| formula | space group | case | method | surface formation energy [J/m2] |
|---|---|---|---|---|
| Co3Al4 | R-3m | (0001) surface | DFT-r2SCAN | 1.84 |
| Dy6Co2Ga | Immm | (110) surface | DFT-r2SCAN | 1.12 |
| Al2MgN4Sn(010) | Pmn2_1 | - | DFT-r2SCAN | 2.03 |
| Cu2Ge2Th(112) | I4/mmm | - | DFT-r2SCAN | 1.25 |
| GdO6Rb3Sc2(131) | C2/m | - | DFT-r2SCAN | 0.48 |
| NiAlSi | P3m1 | (01-12) surface, no spin | DFT-r2SCAN | 1.77 |
| TaTiW2(331) | Fm-3m | - | DFT-r2SCAN | 3.01 |
| AlCo4Mn3(116) | I4/mmm | - | DFT-r2SCAN | 2.42 |